DFT results

compound & space group & method & interband imaginary permittivity ε″ at 3 eV & interband imaginary permittivity ε″ at 5 eV \\
\hline
Sr2Cu4AgAs3 & P-4m2 & r2SCAN & 14 & 7.3 \\